| crystal | case | functional | remark | result |
|---|---|---|---|---|
| hydroxylated (0001) surface of α-Al2O3 with a bridging OH density of 15.3 nm⁻² | reaction O-H* + O-Co(C5H5)* → (O)2Co* + CpH (later ligand exchange; following O-H* + CoCp2 → O-Co(C5H5)* + CpH; the grafted Co is bonded to one O and two OH of the surface), slab model with a 1.37 nm² lateral cell | r2SCAN+rVV10 | the reference surface isn't in its lowest form; the surface rearranged as it relaxed | H-C distance at the transition state (a bond that the reaction forms) 1.30 Å; O-H distance at the transition state (a bond that the reaction breaks) 1.41 Å; Co-C distance at the transition state (a bond that the reaction breaks, shortest of 5) 2.14 Å; Co-C distance at the transition state (a bond that the reaction breaks, longest of 5) 3.22 Å; lower bound on the transition state's imaginary frequency 1062 cm-1 |
| Al⁻ + NH2 channel in DEA to Al(NH2) in the gas phase | - | ωB97M-V//ωB97X-D3(BJ) | not checked against measurements | thermochemical threshold energy at 0 K 4.12 eV |
| Ge•(O₂Ge) dangling bond near the Ge(001)/GeO2 boundary in interface model 2 | 1.1 Å into the amorphous GeO2 from interface 1, total charge 0, reaction: Ge• + HF → Ge-F + H | r2SCAN | one path at one site in one model; a route with other bond changes is lower; an end point may not be fully relaxed; more than one step, with one saddle converged; not checked against measurements | energy of the transition state relative to the neutral dangling bond alone and HF in the gas 1.43 eV |
| non-crystalline TiSi2O6 | one H2 molecule, static geometry at the minimum-energy site of one simulation cell, centre 3.09 Å from the closest atom of the guest-free glass, closest contact H···O = 2.90 Å | r2SCAN+rVV10 | a learned potential made the glass | harmonic wavenumber of the guest with the glass held still (highest mode) 4350 cm-1; harmonic wavenumber of the guest with the glass held still (2nd highest mode) 290 cm-1; harmonic wavenumber of the guest with the glass held still (3rd highest mode) 180 cm-1; harmonic wavenumber of the guest with the glass held still (4th highest mode) 160 cm-1; harmonic wavenumber of the guest with the glass held still (5th highest mode) 130 cm-1 |